Q: What does DFT (PBEsol) give for Au2HgSnSSe3 (Cm, no. 8)?
A: The enthalpy of formation is -0.12 eV atom⁻¹.